DFT results

## BiLa<sub>2</sub>O<sub>2</sub> (I4/mmm), species: Bi
DFT (r2SCAN) results
energy to give off solid Bi: 1.52 eV per Bi atom
first-step mass loss due to Bi release: 13.4 %